Simulation summary

compound; space group; case; theory; phonon frequency below which 50% of the heat is carried [cm⁻¹]; phonon frequency below which 90% of the heat is carried [cm⁻¹]
Mg₃IrO₆; R3̄, #148; at 600 K; r²SCAN; 69; 211
AgGa₃As₂Se₂; P4̄m2, #115; at 300 K; r²SCAN; 65; 156